DFT results

We ran RPBE on a 2D form of O2 S3 Se1 Ti1 Zr1 (under an in-plane biaxial strain of +4%) (remark: doubtful) and found that its CBM depth below vacuum is 4.55 eV.